First-principles data

According to DFT (PBEsol), the band of the rock of CH2 bonded to C and N (mixed with the rock of CH3 bonded to C; 3 modes per cell) at the reacting site after the step Si-H* + Hf(NEtMe)4 → Si-Hf(NEtMe)3* + HNEtMe on H-passivated Si(100)-2×1 surface made up of H–Si–Si–H dimers (cell area 1.2 nm²) (remark: not checked against measurements; the product may have lower forms; rough, from few k-points) has an I_IR per cell (in-plane, x + y) of 12 km/mol.